Zn6SSe5 (P3m1)
functional: HSE06+D3(BJ)
calculated minimum vertical band gap: 2.365 eV

InBN2 (P3m1)
functional: SevenNet-0 (machine-learned potential)
cell volume per atom: 11 Å³/atom